DFT results

ScBiAl2O6 in R3; HSEsol (remark: doubtful: it includes the strain energy of another functional's geometry); ΔH_mix relative to BiAlO3 (R3c) and ScAlO3 (R3c): 43.86 meV per atom